Simulation summary

TiPt2Zn2 [C2/m] by r²SCAN → electronic DOS at the Fermi energy 0.46 per eV per atom